Calculations on ordered Hf0.5Zr0.5CuGa in Pmc21, orthorhombic with DFT-r2SCAN yield a bulk modulus of 137 GPa.